With r2SCAN + SOC, we obtain for tetragonal BeSr2Ge2O7 (No. 113) a r2SCAN-calculated gap including spin-orbit effects of 4.44 eV.

Calculations on LiIrB (Fddd) with r2SCAN yield a mean Bader atomic volume of lithium of 3.5 Å3, a mean Bader atomic volume of iridium of 23.8 Å3 and a mean Bader atomic volume of boron of 9.4 Å3.